DFT results

According to ωB97M-V//r2SCAN+rVV10, a neutral Sn atom on C's site in H/diamond(001)-(2×1) (1.01 nm² slab cell) (remark: r2SCAN+rVV10 missed its lab check; includes a rearrangement of the surface) has a ΔE_seg (L9 → L1, surface layer), <0 favourable of -9.64 eV, an E_seg, 9th → 2nd layer (negative if favorable) of -6.41 eV, a segregation energy from layer 9 to layer 3 (between dimer rows), negative if favorable of -3.90 eV, an E_seg, 9th → 3rd layer, under a dimer row (negative if favorable) of -0.49 eV, an energy change on moving the atom from the ninth to the fourth layer, between dimer rows of -2.33 eV and a fourth-layer segregation energy under a dimer row, referenced to the ninth layer, negative if favourable of 1.36 eV.